ωB97M-V/C-PCM//B3LYP-D4 predicts that the HF/H$_3$O⁺ etching of the Si-H bond of the SiH$_2$(GeH$_3$)-H cluster (model for SiGe) in water (adduct-free direct pathway, 1 M etchant as a preformed complex, 3 added explicit waters) (remark: this method missed its lab check) has a ΔG‡(25 °C, largest rise from reactants or any earlier minimum) of 111.2 kJ mol⁻¹ and a common logarithm of the transition-state theory (TST) rate per bond per second with 1 molar pre-associated etchant at 25 °C of -6.7. LC-ωPBE-D3(BJ)/SMD//B3LYP-D4 gives the Ge-Ge bond-breaking attack of NH$_2$O⁻(aq) on the GeH$_2$(OH)-GeH$_3$ cluster model of germanium (1 M etchant, 3 more waters treated explicitly, associative channel) (remark: this method missed its lab check; ωB97M-V's barriers for Ge and SiGe are far above those from measured etch rates) a ΔG‡(25 °C, largest rise from reactants or any earlier minimum) of 86.7 kJ mol⁻¹ and a log₁₀(k$_{TST}$/s⁻¹) per bond (25 °C, [etchant] = 1 M) of -2.4. ωB97M-V/SMD//B3LYP-D4 predicts that the aqueous cleavage of the Si-Ge bond of SiH-Ge at a corner of a ten-atom cage cut from silicon and capped with H, as on a (111) face, with Si elsewhere (a cluster model of SiGe) by F⁻ (3 further explicit waters, etchant at 1 mol/L, an alternative to the lowest path found, associative path) (remark: this method missed its lab check; rough, as a constrained structure stands in for a saddle; ωB97M-V's barriers for Ge and SiGe are far above those from measured etch rates) has a ΔG‡(25 °C, largest rise from reactants or any earlier minimum) of 93.3 kJ mol⁻¹. r2SCAN-D4/SMD//B3LYP-D4 predicts that Si–Si bond rupture in aqueous medium with F⁻ as the etching species (silicon represented by the cluster Si(OH)$_3$–SiH(SiH$_3$)$_2$) (1 M etchant, 3 more waters treated explicitly, associative channel) (remark: this method missed its lab check) has a ΔG‡(25 °C, largest rise from reactants or any earlier minimum) of 35.2 kJ mol⁻¹ and a log₁₀(k$_{TST}$/s⁻¹) per bond (25 °C, [etchant] = 1 M) of 6.6. r2SCAN-D4/SMD//B3LYP-D4 predicts that aqueous Si–N bond cleavage in Si(NHSiH$_3$)$_3$-NH$_2$ (Si3N4 cluster model) by H2O with the assistance of HF (3 additional explicit water molecules, 1 M etchant, associative pathway, not the lowest path found) (remark: this method missed its lab check; ωB97M-V's Si-N barriers are far below those from measured etch rates) has a ΔG‡(25 °C, largest rise from reactants or any earlier minimum) of 50.1 kJ mol⁻¹. ωB97M-V/C-PCM//B3LYP-D4 gives the aqueous cleavage of the Ti-N bond of Ti(OH)3-NHTi(OH)3 (a cluster model of the oxidised surface of a nitride of Ti) by acid hydrolysis with H3O⁺ (3 further explicit waters, etchant at 1 mol/L, hydrolysis) (remark: this method missed its lab check; rough, as its top isn't a saddle; the metal has fewer neighbors than in many solids, so may react far more easily than its film; the metal may hold too few waters; ωB97M-V's barriers on metals are below measured ones; forms with a further bridge, which can be much lower, were left out) a ΔG‡(25 °C, largest rise from reactants or any earlier minimum) of 31.5 kJ mol⁻¹ and a log₁₀(k$_{TST}$/s⁻¹) per bond (25 °C, [etchant] = 1 M) of 7.3. ωB97M-V/C-PCM//B3LYP-D4 gives the aqueous-phase attack of the H$_2$PO$_4$⁻ ion that cleaves the Si–N bond of Si(NH$_2$)(OH)$_2$-NH$_2$ (a cluster representing silicon nitride) (1 M etchant, 3 more waters treated explicitly, associative channel) (remark: this method missed its lab check; ωB97M-V's Si-N barriers are far below those from measured etch rates) a ΔG‡(25 °C, largest rise from reactants or any earlier minimum) of 39.2 kJ mol⁻¹ and a log₁₀(k$_{TST}$/s⁻¹) per bond (25 °C, [etchant] = 1 M) of 5.9. LC-ωPBE-D3(BJ)/SMD//B3LYP-D4 predicts that the aqueous cleavage of the Hf-O bond of HfF3-OSi(OH)3 (a cluster model of a silicate of Hf) by HCl (3 further explicit waters, etchant at 1 mol/L, its parts already together, a path on which the metal first binds the new group) (remark: this method missed its lab check; the metal has fewer neighbors than in many solids, so may react far more easily than its film; the metal may hold too few waters; ωB97M-V's barriers on metals are below measured ones; forms with a further bridge, which can be much lower, were left out) has a ΔG‡(25 °C, largest rise from reactants or any earlier minimum) of 41.8 kJ mol⁻¹ and a common logarithm of the transition-state theory (TST) rate per bond per second with 1 molar pre-associated etchant at 25 °C of 5.5. r2SCAN-D4/SMD//B3LYP-D4 gives HF$_2$⁻-induced splitting of Sn(OH)$_3$-OSn(OH)$_3$ (SnO$_2$ model cluster) at its Sn–O bond under aqueous conditions (6 additional explicit waters, etchant concentration 1 mol L⁻¹, via initial coordination of the entering ligand to the metal, not the lowest route located) (remark: this method missed its lab check; the metal has fewer neighbors than in many solids, so may react far more easily than its film; the metal may hold too few waters; ωB97M-V's barriers on metals are below measured ones; forms with a further bridge, which can be much lower, were left out) a ΔG‡(25 °C, largest rise from reactants or any earlier minimum) of 66.8 kJ mol⁻¹. r2SCAN-D4/SMD//B3LYP-D4 gives the aqueous cleavage of the Si-O bond of Si-OH at a corner of the cage Si4O6, whose other corners bear H (a cluster model of SiO2) by OH⁻ (3 additional explicit water molecules, 1 M etchant, associative pathway, not the lowest path found) (remark: this method missed its lab check) a ΔG‡(25 °C, largest rise from reactants or any earlier minimum) of 59.4 kJ mol⁻¹. ωB97M-V/C-PCM//B3LYP-D4 predicts that OH⁻-induced splitting of Ge(OH)$_3$-OGe(OH)$_3$ (GeO$_2$ model cluster) at its Ge–O bond under aqueous conditions (no extra explicit H2O, [etchant] = 1 M, associative mechanism) (remark: this method missed its lab check; with so few waters the barrier may be far off) has a ΔG‡(25 °C, largest rise from reactants or any earlier minimum) of 31.9 kJ mol⁻¹ and a log₁₀(k$_{TST}$/s⁻¹) per bond (25 °C, [etchant] = 1 M) of 7.2. r2SCAN-D4/SMD//B3LYP-D4 predicts that the aqueous oxidation of the Si-H bond of SiH(CH3)2-H (a cluster model of hydrogen-rich SiC or SiCO) by peracetic acid (one-step oxidation, [etchant] = 1 M, 3 extra explicit H2O) (remark: this method missed its lab check; B3LYP-D4 and ωB97M-V disagree, so the saddle may be misplaced) has a ΔG‡(25 °C, largest rise from reactants or any earlier minimum) of 72.8 kJ mol⁻¹ and a log₁₀(k$_{TST}$/s⁻¹) per bond (25 °C, [etchant] = 1 M) of 0.0. LC-ωPBE-D3(BJ)/SMD//B3LYP-D4 predicts that the aqueous cleavage of the Si-Ge bond of SiH(GeH3)2-GeH3 (a cluster model of SiGe) by acid hydrolysis with H3O⁺ (3 further explicit waters, etchant at 1 mol/L, direct path with no adduct) (remark: this method missed its lab check; probably too high, as the hydronium must stay beside the bond; ωB97M-V's barriers for Ge and SiGe are far above those from measured etch rates) has a ΔG‡(25 °C, largest rise from reactants or any earlier minimum) of 183.9 kJ mol⁻¹ and a log₁₀(k$_{TST}$/s⁻¹) per bond (25 °C, [etchant] = 1 M) of -19.4. LC-ωPBE-D3(BJ)/SMD//B3LYP-D4 gives acid hydrolysis of the W–O bond in the WO$_3$ cluster model WO$_2$(OH)-OWO$_2$OH by aqueous H$_3$O⁺ (4 more waters included explicitly, 1 mol dm⁻³ etchant, proceeds by hydrolysis) (remark: this method missed its lab check; the vibrations don't confirm a saddle; the metal has fewer neighbors than in many solids, so may react far more easily than its film; the metal may hold too few waters; ωB97M-V's barriers on metals are below measured ones; forms with a further bridge, which can be much lower, were left out) a ΔG‡(25 °C, largest rise from reactants or any earlier minimum) of 42.0 kJ mol⁻¹ and a log₁₀(k$_{TST}$/s⁻¹) per bond (25 °C, [etchant] = 1 M) of 5.4. DLPNO-CCSD(T)/CBS//B3LYP-D4 plus ωB97M-V/SMD solvation gives HF$_2$⁻-induced splitting of Si(OSiH$_3$)(OH)$_2$-OSiH$_3$ (SiO$_2$ model cluster) at its Si–O bond under aqueous conditions (1 M etchant, 2 more waters treated explicitly, associative channel) (remark: this method missed its lab check) a ΔG‡(25 °C, largest rise from reactants or any earlier minimum) of 47.2 kJ mol⁻¹ and a log₁₀(k$_{TST}$/s⁻¹) per bond (25 °C, [etchant] = 1 M) of 4.5. LC-ωPBE-D3(BJ)/SMD//B3LYP-D4 gives the oxidation of the Si–H bond in the silicon cluster model SiH(SiH$_3$)$_2$–H by aqueous H$_2$O$_2$ (microsolvated by 2 additional waters, etchant at 1 mol L⁻¹, alternative to the lowest-energy path found, oxidation in a single step) (remark: this method missed its lab check; a closed shell was kept, though an open one is lower) a ΔG‡(25 °C, largest rise from reactants or any earlier minimum) of 206.8 kJ mol⁻¹. r2SCAN-D4/SMD//B3LYP-D4 predicts that the reaction of Si(NH$_2$)(OH)$_2$-NH$_2$ (Si3N4 cluster model) with two HF in water to break the Si–N bond (with 3 extra waters treated explicitly, 1 mol L⁻¹ preassembled etchant, via an associative path other than the lowest path identified) (remark: this method missed its lab check; ωB97M-V's Si-N barriers are far below those from measured etch rates) has a ΔG‡(25 °C, largest rise from reactants or any earlier minimum) of 43.7 kJ mol⁻¹. ωB97M-V/SMD//B3LYP-D4 predicts that the aqueous cleavage of the Ge-Ge bond of GeH3-GeH3 (a cluster model of germanium) by HF2⁻ with NH4⁺ (3 further explicit waters, etchant at 1 mol/L, its parts already together, an alternative to the lowest path found, direct path with no adduct) (remark: this method missed its lab check; rough, as a constrained structure stands in for a saddle; ωB97M-V's barriers for Ge and SiGe are far above those from measured etch rates) has a ΔG‡(25 °C, largest rise from reactants or any earlier minimum) of 149.3 kJ mol⁻¹. DLPNO-CCSD(T)/CBS//B3LYP-D4 plus ωB97M-V/SMD solvation gives aqueous hydrolysis of Si(OH)$_3$-OH at the Si–O linkage (no extra explicit H2O, [etchant] = 1 M, associative mechanism) (remark: this method missed its lab check) a ΔG‡(25 °C, largest rise from reactants or any earlier minimum) of 148.4 kJ mol⁻¹ and a log₁₀(k$_{TST}$/s⁻¹) per bond (pure H₂O, 25 °C) of -13.2. ωB97M-V/C-PCM//B3LYP-D4 gives Si–N bond cleavage in Si(NH$_2$)(OH)$_2$-NHSiH$_3$ (a silicon nitride cluster model) by HF$_2$⁻ with NH$_4$⁺ in aqueous solution (associative mechanism, 3 additional explicit waters, preformed etchant complex at 1 mol/L) (remark: this method missed its lab check; probably overstates the barrier, as another protonated group would leave first; ωB97M-V's Si-N barriers are far below those from measured etch rates) a ΔG‡(25 °C, largest rise from reactants or any earlier minimum) of 58.2 kJ mol⁻¹ and a common logarithm of the transition-state theory (TST) rate per bond per second with 1 molar pre-associated etchant at 25 °C of 2.6.